First-principles data

1. Hf_Si near the o-Hf0.5Zr0.5O2(100)/a-SiO2 interface, at a depth of 2.1 Å in amorphous SiO2 from interface 2, 4-fold coordinated by O: r²SCAN (remark: one site in one model; a metastable level in HSE06; includes a wider rearrangement of the stack; not converged with the cell's size; the same calculation in HSE06 missed its lab check) ε(+1/0) above the valence band of orthorhombic-phase Hf0.5Zr0.5O2 0.94 eV
2. an O vacancy near the interface of orthorhombic Hf0.5Zr0.5O2(100) on amorphous Al2O3, 0.7 Å into the amorphous Al2O3 from interface 1: TASK (remark: one site in one model; the same calculation in HSE06 missed its lab check) ε(+1/0) above the valence band of orthorhombic-phase Hf0.5Zr0.5O2 4.41 eV